First-principles data

Compound	Space group	Method	Result	experimental value
tetragonal WOF4	I4, tetragonal	r²SCAN+rVV10	D_calc 5.80 g cm⁻³; decomposition energy ΔEd (compound minus competing phases) -19 meV/atom; cohesive energy per atom 5.28 eV atom⁻¹	WOF4 (monoclinic, C2/m): density = 5.07 g/cm³ (298 K)
trigonal Ti2Bi2O7	P31, trigonal	r²SCAN	formation energy -2.41 eV atom⁻¹	-